HSE06@PBE gives trigonal ordered Sn0.25Si0.75O2 (space group P3) ((0001) biaxial strain, ε = +1.5%) a computed minimum direct band gap of 5.300 eV.
GW (G₀W₀@PBE) gives CrSi2 (space group P6422) a computed minimum direct band gap of 0.678 eV. As measured, it has a smallest direct gap of 0.67 eV (optical absorption).
SCAN predicts that monoclinic YInGa4N6 (space group Cm) has a computed minimum direct band gap of 1.655 eV.
HSE06@PBE gives orthorhombic CdSSe4 (space group Pmn21) (uniaxial strain ∥ [100]: +1.6%) a computed minimum direct band gap of 1.345 eV.
PBE0 gives ReO3-type WO3 a computed minimum direct band gap of 3.176 eV. When WO3 (P21/c) is measured, the smallest direct gap is 3.5 eV (direct optical gap, photoelectrochemical).
GW (G₀W₀@PBE) predicts that perovskite CsCdF3 ((001) biaxial strain, ε = +2%) has a computed minimum direct band gap of 7.126 eV.
DFT-PBE gives monoclinic ordered Mg0.5Zn0.5Br2 (space group P2/m) a computed minimum direct band gap of 3.325 eV.
DFT-HSE06 gives wurtzite InN (space group P63mc) a computed minimum direct band gap of 0.745 eV. When it is measured, the band gap is 0.7 eV (approximate).
r2SCAN+rVV10 gives orthorhombic ordered W0.25Mo0.75Te2 (space group Imm2) (uniaxial strain ∥ [100]: +1%) a computed minimum direct band gap of 1.032 eV.
HSE06@PBE gives trigonal ordered In0.75Ga0.25Se (space group P3m1) ((11-20) biaxial strain, ε = -0.5%) a computed minimum direct band gap of 0.945 eV.
GW (G₀W₀@PBE) gives trigonal ZnSiN2 (space group P3m1) a computed minimum direct band gap of 1.552 eV.
HSE06@PBE gives Mo2SSe3 (space group P-3m1) (-1.5% biaxial strain in the (0001) plane) a computed minimum direct band gap of 2.039 eV.
PBE0@PBE gives hexagonal InGaO3 (space group P63/mmc) ((0001) biaxial strain, ε = +0.8%) a computed minimum direct band gap of 3.685 eV. As measured, unstrained InGaO3 (β-Ga2O3 type, C2/m) has a band gap of 3.3 eV (approximate).
PW91 gives an ultrathin sheet of InS a computed minimum direct band gap of 1.713 eV.
DFT-HSE06 gives rhombohedral GeSb2S2Te2 (space group R3m) (+3% biaxial strain parallel to (0001), zero out-of-plane strain) a computed minimum direct band gap of 0.816 eV.
GW (G₀W₀@PBE) predicts that GaAs (-3% strain along [001], no Poisson relaxation) has a computed minimum direct band gap of 1.008 eV. Experiment gives unstrained GaAs (sphalerite, F-43m) a band gap of 1.43 eV (at Γ).